Q: What does MACE-MPA-0 (machine-learned potential) give for Sc3ZrAu2 [P4/mmm] (remark: without LO-TO splitting)?
A: The highest zone-center phonon frequency is 191 cm⁻¹.

Task: estimate the r2SCAN result for Ga₂Al₂NP₃ [Cm] (+1% biaxial strain parallel to (100)).
Answer: mean electron effective mass 0.34 electron masses

Q: What does PBEsol give for Fe₄CoGa₅ [P4/mmm] (+2% biaxial strain parallel to (001))?
A: The volume is 11.8 Å³ per atom.

Task: estimate the PBEsol result for CuCo₂Sn₂ [Pmma] (-0.8% biaxial strain parallel to (100)).
Answer: longest distance from Sn to its first shell of neighbours 2.766 Å and strain normal to the (100) plane 0.578 %

Task: estimate the PBEsol result for La4In5O13 [Pbam].
Answer: density of states within about 0.4 eV of the Fermi level 0.106 states/eV per atom, shear modulus (Hill average) 53.88 GPa, Young's modulus (Hill average) 143.7 GPa, Poisson's ratio (Hill average) 0.333, longitudinal speed of sound in a polycrystal 5.473 km/s and transverse speed of sound in a polycrystal 2.736 km/s

Q: What does r2SCAN give for BaAg2MnO4 [I222]?
A: The formation energy is -1.50 eV per atom.

Q: What does HSE06 give for BeP₂ [P2₁/c] (P = 5 GPa)?
A: The longest distance from Be to its first shell of neighbours is 2.178 Å and the change in volume is -5.003 %.

Task: estimate the r2SCAN result for Zr₂Ti₂Si₃GeTe₄ [C2] (remark: doubtful: it includes the strain energy of another functional's geometry).
Answer: energy relative to the Fmm2 order -2.034 meV/atom

Task: estimate the WC result for wolframite-type GaTaO₄.
Answer: calculated smallest direct gap 3.611 eV

Q: What does HSE06 give for InGa3Al4N8 [P3m1] (+0.75% uniaxial strain along [0001])?
A: The mean electron effective mass is 0.35 electron masses.

Task: estimate the r2SCAN result for Ru₂Si [Fm-3m].
Answer: density 8.742 g/cm³, mean distance to the nearest neighbour 2.422 Å, lattice constant a 5.593 Å and mean distance from the Ru site to its 10 nearest neighbours 2.646 Å
In the lab, Ru2Si (Pnma) shows a density of 9.749 g/cm³ (X-ray).

Task: estimate the r2SCAN result for Sc₄AgNi₂Cd [R-3m].
Answer: density of states within about 0.2 eV of the Fermi level 0.683 states/eV per atom, shear modulus (Hill average) 32.19 GPa, Young's modulus (Hill average) 86.92 GPa, elastic constant C11 140.9 GPa, elastic constant C12 76.75 GPa and elastic constant C13 72.66 GPa

Q: What does PBEsol give for SnB₂ZrO₆ [R-3]?
A: The volume is 12.0 Å³ per atom.

Q: What does PBEsol give for Ga₄SeTe₅ [Imm2] (with the lattice vectors of Sb₄SeTe₅)?
A: The density of states within about 0.2 eV of the Fermi level is 0.491 states/eV per atom.

Q: What does HSE06 give for SrZn2Sn2 [P21/m]?
A: The volume is 24.7 Å³ per atom.

Q: What does PBEsol give for BaGe₂ [P-3m1]?
A: The formation energy is -0.58 eV per atom.